We ran HSE06 on phosphorus at the sulfur position (next to 4 Sn and 2 Sr) in SrSnS2 [Pmc21, orthorhombic] (sublattice concentration 1/16) (remark: doubtful: it includes the strain energy of another functional's geometry) and found that its substitution energy is 1.77 eV.